At the DFT (r2SCAN) level, Ag₂CuAu₉ (space group C2/m, no. 12) (remark: doubtful) shows a DOS within ~0.4 eV of EF of 0.261 states/eV per atom.
At the MACE-MPA-0 (machine-learned potential) level, ZrNbGe (space group P4/nmm) shows a cell volume per atom of 18.8 A^3/atom.
According to DFT (PBEsol), calcium hafnium oxide (space group R3̄, no. 148) has an isotropic shear modulus μ (Hill approximation) of 63.30 GPa, a modulus of elasticity (Hill average) of 165.2 GPa, a C11 of 271.7 GPa, a C12 of 134.5 GPa and a C13 of 80.77 GPa.
According to DFT (r2SCAN), Hg₃Zn₂Se₂Te₃ (space group Imm2, no. 44) has a theoretical density of 7.035 g/cm³, an average distance from each atom to its closest neighbor of 2.668 Å, an a-axis length of 4.379 Å, a b of 4.399 Å, a lattice parameter c of 31.20 Å and a mean bond length between the Hg site and its 4 nearest neighbours of 2.795 Å.
In the lab, unstrained As2Te3 (C2/m) shows a band gap of 1.0 eV (298 K). At the r2SCAN+D3(BJ) level, beta-diarsenic tritelluride (+2.4% uniaxial strain along [0001], other dimensions held) shows a theoretical lowest direct bandgap of 0.403 eV.
At the DFT (r2SCAN) level, lead manganese tungstate (space group C2/m, no. 12) shows a magnetization M of 0.50 μB/atom.
At the vdW-DF3-opt2 level, SrCa2N2 (space group P-3m1) shows an E_f of -0.88 eV per atom.
At the MS0 level, Mn₂Zn₅Ga (space group Pbam, no. 55) shows a magnetization M of 0.78 μB/atom.